Calculations on cerium platinum phosphide (CePt4P2) (space group Pnma) with r²SCAN yield an imaginary part of the dielectric constant due to interband transitions at 0.5 eV of 52, an imaginary part of the dielectric constant due to interband transitions at 0.75 eV of 31, an imaginary part of the dielectric constant due to interband transitions at 1 eV of 26, an imaginary part of the dielectric constant due to interband transitions at 1.25 eV of 24, an imaginary part of the dielectric constant due to interband transitions at 1.5 eV of 21 and an imaginary part of the dielectric constant due to interband transitions at 2 eV of 19.
With r²SCAN, we obtain for TmIrGe (space group Pnma) an imaginary part of the dielectric constant due to interband transitions at 0.5 eV of 22, an imaginary part of the dielectric constant due to interband transitions at 0.75 eV of 25, an imaginary part of the dielectric constant due to interband transitions at 1 eV of 22, an imaginary part of the dielectric constant due to interband transitions at 1.25 eV of 22, an imaginary part of the dielectric constant due to interband transitions at 1.5 eV of 19 and an imaginary part of the dielectric constant due to interband transitions at 2 eV of 13.
Calculations on Mg3In12Bi intermetallic (space group P4/mmm) with r²SCAN yield an imaginary part of the dielectric constant due to interband transitions at 0.5 eV of 209, an imaginary part of the dielectric constant due to interband transitions at 0.75 eV of 124, an imaginary part of the dielectric constant due to interband transitions at 1 eV of 98, an imaginary part of the dielectric constant due to interband transitions at 1.25 eV of 57, an imaginary part of the dielectric constant due to interband transitions at 1.5 eV of 37 and an imaginary part of the dielectric constant due to interband transitions at 2 eV of 16.
Calculations on Ca2Rh4PtB4 (space group Fmmm) with r²SCAN yield an imaginary part of the dielectric constant due to interband transitions at 3 eV of 9.8 and an imaginary part of the dielectric constant due to interband transitions at 5 eV of 7.1.
Calculations on Mg2Ni intermetallic (space group I4/mcm) with r²SCAN yield an imaginary part of the dielectric constant due to interband transitions at 3 eV of 14 and an imaginary part of the dielectric constant due to interband transitions at 5 eV of 2.9.
Calculations on MgGa5 intermetallic (space group P-62m) with r²SCAN yield an imaginary part of the dielectric constant due to interband transitions at 3 eV of 3.9 and an imaginary part of the dielectric constant due to interband transitions at 5 eV of 0.94.
Calculations on Ca2Zn15In2 intermetallic (space group R-3m) with r²SCAN yield an imaginary part of the dielectric constant due to interband transitions at 3 eV of 15 and an imaginary part of the dielectric constant due to interband transitions at 5 eV of 3.3.
Calculations on TiCuZn intermetallic (space group P-62m) with r²SCAN yield an imaginary part of the dielectric constant due to interband transitions at 3 eV of 11 and an imaginary part of the dielectric constant due to interband transitions at 5 eV of 10.